Formula  Space group  Case  Theory  Theoretical widest band gap in the vicinity of the Fermi level [eV]  Theoretical gap between the highest occupied and lowest unoccupied levels [eV]  measured
K3Ta2NbO9  P-3m1  -  DFT-PBE  1.872  1.872  -
SiO2  P1  point defect V_O^0 (site 2 of 8), 24-atom supercell  HSE06@PBE  6.354  6.354  undoped SiO2 (phase not stated): band gap = 9.0 eV (indirect)
MgHgZn2S4  P3m1  point defect N_S (next to 1 Hg and 3 Zn), 25% N doping  PBE+D3(BJ)  0.980  0.000  -
ScInGeSiO7  P1  point defect V_O^0 (site 5 of 7), 33-atom supercell  DFT-PBE  3.104  3.104  -